First-principles data

- Ba6Au5Sb (Immm): DFT (r2SCAN) minimum Ba–Au interatomic distance 3.44 Å, minimum Ba–Sb interatomic distance 3.52 Å
- NaRa$_2$AmO$_6$ (No. 225): DFT (r2SCAN) total magnetic moment per atom 0.00 μB per atom
- Na$_2$CaTiO$_4$ (No. 121): DFT (r2SCAN) electric field gradient V$_{zz}$ at O 0.71 ×10²¹ V/m², O quadrupolar asymmetry parameter η$_Q$ 0.04, absolute value of eQV_zz/h at the oxygen nucleus 0.437 MHz, highest-frequency O NQR line 0.131 MHz
- TlCeP$_2$S$_7$ (No. 14): r2SCAN+rVV10 total magnetic moment per atom 0.09 μB per atom